Simulation summary

r2SCAN+rVV10 predicts that a Sn₄AuNi₂(112̄0) slab [R3̄m, #166] (6.3 Å film) has a work function Φ of 4.52 eV. TM predicts that a NiWTi₂(110) slab [P4/mmm, #123] (8.8 Å film) has a work function Φ of 4.52 eV. mBEEF gives an Al₂Ru₃Ta(110) slab [P4/mmm, #123] (6.5 Å film) a work function Φ of 4.82 eV. DFT-PBEsol gives a (110) film of ThSe (about 10 Å thick, with La for the outermost Th) a work function Φ of 1.92 eV.